First-principles data

- loss of hydrogen from SiH3OCH(CH2N(CH3)2)(CH3)* to form SiH2OCH(CH2N(CH3)2)(CH3)* and H* on the Si-terminated (111) facet of NiSi2: rev-vdW-DF2 (remark: it probably has a faster way to split) Si-H bond length in the transition state (breaking bond) 1.72 Å, transition-state imaginary-mode wavenumber with immobile slab atoms, sign dropped 365 cm⁻¹, net adsorbate charge at the transition state from Bader analysis -0.23 e, ZPE correction to Ea,fwd -0.07 eV
- BN in F-43m, C on N's site, charge 0, spin 1/2, about C3v symmetry, nucleus: N with 4 B at 1.53 to 1.58 Å, 2.62 Å from the atom with the most spin, mean of 3 alike: r2SCAN on HSE06 geometries (remark: in a test radical the isotropic part was over 25% off the all-electron value) ¹⁴N isotropic hyperfine coupling constant 5.21 MHz, ¹⁴N dipolar HFCC A_dip (A∥ = A_iso + 2A_dip) 2.75 MHz